formula	system	theory	remark	isotropic HFCC (73Ge) of the atom with the largest spin population, charge state 0 [MHz]
H_i close to the Ge(001)–GeO2 boundary	on the a-GeO2 side, 1.7 Å from interface 1, bonds: 1 O at charge +1, 1 H at charge -1	DFT-HSE06	one site in one model; the H stays a proton, with its electrons on the stack's own atoms; this method missed its lab check	-376.1